Computed values

At the HSE06 with r2SCAN's spin-orbit shift level, a molybdenum disulfide/WSTe van der Waals heterostructure shows a calculated band gap of WSTe of 1.65 eV and a calculated band gap of MoS2 of 2.07 eV.

According to r2SCAN+rVV10 with HSE06 band edges, a film of rhodium(111) on lithium oxide (111) has a Schottky barrier height for electrons of 5.02 eV.

At the r2SCAN+rVV10 level, Pmmn TaNi3(010)/Im-3m tungsten(110) shows a separation work of 5.43 J m⁻², a shortest interatomic distance across the interface of 2.28 angstrom and an interfacial contact potential of -0.226 eV.

According to DFT (r2SCAN), wurtzite-derived Mg2PN3 has a mass per unit volume of 3.12 g/cm3, a decomposition energy ΔE_d (compound minus competing phases) of -244 meV per atom and an atomization energy per atom of 4.65 eV per atom.

At the r2SCAN+rVV10 level, alpha-Ta2C shows a work of adhesion to Ni(111) (r2SCAN+rVV10) of 5.70 J m⁻².

According to HSE06 + spin-orbit coupling, a gallium nitride/Al0.4375Ga0.5625N heterostructure on GaN(0001) (remark: this method failed a lab check: barrier for holes) has a valence band offset of GaN with respect to Al0.4375Ga0.5625N of 0.290 eV.

At the r2SCAN+rVV10 level, Pnma magnesium orthosilicate (010)/F-43m boron arsenide (110) shows a separation work of 1.36 J m⁻², a shortest interatomic distance across the interface of 1.45 angstrom and a potential step due to the interface dipole of -1.64 eV.

According to r2SCAN+rVV10, F-43m gallium antimonide (110)/Immm LiC(011) has a separation work of 0.331 J m⁻², a shortest interatomic distance across the interface of 2.03 angstrom and a potential step due to the interface dipole of 1.48 eV.

At the HSE06 + spin-orbit coupling level, In0.1875Ga0.8125N/GaN on ZnO(0001) shows a conduction band offset of GaN with respect to In0.1875Ga0.8125N of 0.464 eV, a calculated band gap of In0.1875Ga0.8125N of 2.40 eV and a calculated band gap of GaN of 3.04 eV.

At the r2SCAN+rVV10 level, P63/mmc beryllium(0001)/Cmc21 disilicon dinitride oxide (010) shows a shortest interatomic distance across the interface of 1.71 angstrom and a potential step due to the interface dipole of 0.655 eV.

At the r2SCAN+rVV10 with HSE06 band edges level, P63/mmc zirconium(10-11) on a Pnma Ca3SiO(110) substrate (remark: this method failed a lab check: a barrier's change between two metals on one substrate) shows a Schottky barrier height for electrons of 0.897 eV and a Schottky barrier height for holes of -0.344 eV.

At the r2SCAN+rVV10 with HSE06 band edges level, P6/mmm YGa2(11-20) on P-3m1 Ge2As2Te5(0001) (remark: this method failed a lab check: a barrier's change between two metals on one substrate) shows a Schottky barrier height for electrons of -0.0983 eV and a Schottky barrier height for holes of 0.550 eV.